r2SCAN+D4 run on K2Li3Br5 in C2/m finished: computed band gap = 5.30 eV
LDA run on Ir4Co5 in I4/mmm, (100) surface, 7.7 Å film finished: computed band gap = 0.00 eV
PBEsol run on Hf-Au-In compound HfAuIn in I4/mmm finished: computed band gap = 0.00 eV
HISS+SOC run on Sr-Ag-Bi compound SrAgBi in F-43m, (110) surface plane, 10.0 Å thick finished: computed band gap = 0.62 eV
HSE12 run on vanadium molybdenum silicide VMoSi, (10-10)-oriented slab, approximately 12 Å thick, indexed in the ordered unit cell, with Zr on the outermost V sites finished: computed band gap = 0.00 eV
SOGGA run on strontium bismuth sulfide Sr4Bi2S in I4/mmm finished: computed band gap = 0.28 eV
HISS run on BaCuSbSe3 in P21/m, (010) surface plane, 8.2 Å thick finished: computed band gap = 2.06 eV
r2SCAN run on lanthanum yttrium copper oxide La2YCu3O6 in C2/m, (110) surface plane, 7.2 Å thick finished: computed band gap = 2.67 eV
PBEsol run on chromium boride Cr3B2 in P4/mbm, (101) surface plane, 5.1 Å thick (remark: doubtful) finished: computed band gap = 0.00 eV; vs experimental value: bulk Cr3B2 (phase not stated): band gap 0 eV (metallic, no gap)
HSE06 run on Fe-Co compound Fe7Co2 in P-3m1, (10-10) surface plane, 6.9 Å thick finished: computed band gap = 0.00 eV
HSE12 run on copper aluminum diselenide (CuAlSe2) in P42/m, (101) surface plane, 16.7 Å thick finished: computed band gap = 3.58 eV; vs experimental value: bulk CuAlSe2 (chalcopyrite, I-42d): band gap 2.7 eV (direct)
r2SCAN run on potassium lithium fluoride KLi2F3 in I4/mmm, (100) surface plane, 5.6 Å thick finished: computed band gap = 6.81 eV
HISS run on Rb3BAs2 in C2/c, (110) surface, 6.5 Å film finished: computed band gap = 1.67 eV
HSE06 run on antimony thiophosphate (SbPS4) in C2221, (110) surface plane, 10.9 Å thick (remark: doubtful: the cells may differ in a second way, such as a distortion that only some of them made, so their differences needn't come from the stated change) finished: computed band gap = 2.99 eV
r2SCAN run on PtPS in P213, (001) surface plane, 8.7 Å thick finished: computed band gap = 0.00 eV
HSE06 run on Ca-Ag-Zn compound Ca5Ag4Zn, (101)-oriented slab, approx. thickness: 7 Å, orientation: {510} (parent cubic basis), substitution: Li for outermost Ag finished: computed band gap = 0.00 eV
WC run on Sr-Mg-Pt-In compound SrMg2PtIn in I4mm finished: computed band gap = 0.00 eV
PBEsol run on potassium sodium zinc selenide KNaZnSe2, (001)-oriented slab, approximately 8 Å thick, indexed in the ordered unit cell, with O on the outermost Se sites finished: computed band gap = 1.82 eV
HSE06 run on Nb-W compound NbW, (010)-oriented slab, approximately 11 Å thick, {100} in cubic notation finished: computed band gap = 0.00 eV
r2SCAN run on molybdenum tungsten aluminum oxide MoW2Al3O12 in C2/m finished: computed band gap = 0.00 eV
HSE06 run on molybdenum nickel arsenide MoNiAs in P-62m, (10-10) surface plane, 5.2 Å thick finished: computed band gap = 0.00 eV
HSE06 run on Mg-Hf-In compound MgHf2In3 in Cmmm, (100) surface plane, 8.3 Å thick finished: computed band gap = 0.00 eV
rVV10 run on MoReS3Se in P2/m, sheet, 1 layer finished: computed band gap = 0.00 eV
PBEsol run on yttrium scandium copper oxide YScCu2O4 in C2/m (remark: doubtful: it relaxed to a cell whose proportions differ from the given one's by over 8%) finished: computed band gap = 2.43 eV
MS1 run on Mo2S2TeSe in Imm2 finished: computed band gap = 0.00 eV
HSE06 run on palladium silver oxide Pd4AgO8 in C2/m, (110) surface plane, 5.2 Å thick finished: computed band gap = 0.00 eV
HSE06 run on Co-Pd compound CoPd in P-3m1, (10-10) surface plane, 4.6 Å thick finished: computed band gap = 0.00 eV; vs experimental value: bulk Pd0.5Co0.5 (alloy): band gap 0 eV (metallic, no gap)
HSE06 run on La-Rh-Ag-In compound La3RhAg2In3 in P-62m, (10-10) surface plane, 13.0 Å thick finished: computed band gap = 0.00 eV
PBEsol run on Hf2Nb2CN2 in Imm2, (100) surface plane, 4.4 Å thick finished: computed band gap = 0.00 eV
HSEsol run on Cd3O2S in Cc, (010) surface plane, 17.0 Å thick finished: computed band gap = 1.40 eV
r2SCAN run on Ba-Pd-Ga compound BaPd2Ga in P63/mmc, (10-10) surface plane, 3.8 Å thick finished: computed band gap = 0.00 eV
r2SCAN run on copper zirconium telluride Cu2ZrTe3 in C2/m (remark: doubtful: the gap is so narrow that the bands may be crossed or inverted) finished: computed band gap = 0.07 eV